According to r²SCAN, the (010) surface of Fe5Ga (C2/m) (8.0 Å film) has a workfunction of 4.72 eV.
According to DFT-LDA, the WSi2C3(100) surface (I-4m2) (slab thickness = 7.8 Å) has a workfunction of 5.18 eV.
According to GAM, the InAl5(110) surface (P4/mmm) (slab thickness = 6.3 Å) has a workfunction of 4.29 eV.
At the r²SCAN+SOC level, the Mg4HfAg5(101) surface (P4/mmm) (slab thickness = 12.5 Å) shows a workfunction of 3.85 eV.
According to rMS-RPBEl, the Ti6Ga2As(10-10) surface (P-62m) (slab thickness = 18.1 Å) has a workfunction of 3.88 eV.
According to sX-LDA, the La4BBrCl4(100) surface (C2/m) (slab thickness = 8.6 Å) has a workfunction of 3.11 eV.
According to HISS+SOC, the ZrTiZnGa(100) surface (I-4m2) (slab thickness = 8.3 Å) has a workfunction of 4.06 eV.
According to r²SCAN, the (11-20) surface of Hf4InC2Sb (P-6m2) (8.3 Å film) has a workfunction of 3.71 eV.
At the GGA-PBEsol level, the MgZrRh(010) surface (Pnma) (slab thickness = 9.4 Å) shows a workfunction of 3.91 eV.
According to GGA-PBEsol, the Ta6Mo(10-11) surface (R-3) (slab thickness = 8.2 Å) has a workfunction of 4.01 eV.
At the TM level, the SrScPd2Al(100) surface (I-4m2) (slab thickness = 6.4 Å) shows a workfunction of 3.56 eV.
According to SCAN+rVV10, the LaPtAuSi2(100) surface (P4/nmm) (slab thickness = 10.8 Å) has a workfunction of 4.23 eV.
At the HSE level, the RuSnSe(010) surface (P2_1/c) (slab thickness = 9.4 Å) shows a workfunction of 4.60 eV.
According to r²SCAN, the YCo2Ga2(100) surface (P4/nmm) (slab thickness = 4.0 Å) has a workfunction of 3.60 eV.
At the r²SCAN+D3(BJ) level, a substitutional As impurity at the Se site (As_{Se}) (site 3 of 10) in a sheet of Hf2Sn2PtSe10 (with 5% arsenic) shows a workfunction of 5.79 eV.
According to HSE03, the W4AlSe8(001) surface (F-43m) (slab thickness = 5.1 Å) has a workfunction of 4.48 eV.
At the HSE level, the Sc3IrGa5(10-10) surface (P-62m) (slab thickness = 22.8 Å) shows a workfunction of 3.69 eV.
According to GAM, the beta-ThSi2(11-20) surface (slab thickness = 12.3 Å) has a workfunction of 3.63 eV.
At the r²SCAN+rVV10 level, the V5Ir(100) surface (Cmmm) (slab thickness = 6.4 Å) shows a workfunction of 4.99 eV.
At the GGA-PBEsol level, a substitutional As impurity at the Te site (As_{Te}) (next to 1 In and 2 Sb) in a sheet of BiInSb2Te6 (substitution level 1/12) (remark: doubtful) shows a workfunction of 5.04 eV.
At the r²SCAN+D3(BJ)-ATM level, the (110) surface of Mg2RhAu (P4/mmm) (6.9 Å film) shows a workfunction of 4.25 eV.
At the HSE level, the (001) surface of BaPdIn (C2/m) (5.7 Å film) shows a workfunction of 2.11 eV.
At the r²SCAN+SOC level, the CaPtSi(010) surface (Pnma) (slab thickness = 6.5 Å) shows a workfunction of 3.36 eV.
At the r²SCAN level, the Hf2GaC(11-20) surface (P6_3/mmc) (slab thickness = 8.1 Å) shows a workfunction of 3.16 eV.